DFT (r2SCAN) predicts that Hf2TaMn3 (P63/mmc) has a sizes of spin moments (with spin-orbit coupling, Mn) of 2.86 μB.

DFT (r2SCAN) gives Na2US3 (C2/m) a sizes of spin moments (with spin-orbit coupling, U) of 1.79 μB and a net spin moment (with spin-orbit coupling) of 1.88 μB per formula unit.

r2SCAN+U gives Ra2CuHgO4 (P4/mmm) a sizes of spin moments (with spin-orbit coupling, Cu) of 0.56 μB.

r2SCAN+rVV10 gives LaUO2I2 (P4mm) a sizes of spin moments (with spin-orbit coupling, U) of 2.22 μB.

DFT (r2SCAN) predicts that Rb3ScNp2O9 (P-3m1) has a sizes of spin moments (with spin-orbit coupling, Np) of 0.96 μB.

r2SCAN+rVV10 gives Gd2CI2 (P-3m1) a sizes of spin moments (with spin-orbit coupling, Gd) of 6.95 μB.

DFT (r2SCAN) gives Hf4CoNi3 (Pmm2) a sizes of spin moments (with spin-orbit coupling, Co) of 0.71 μB.

r2SCAN+U gives TlFeSbF6 (P1) a sizes of spin moments (with spin-orbit coupling, Fe) of 3.37 μB and a net spin moment (with spin-orbit coupling) of 4.00 μB per formula unit.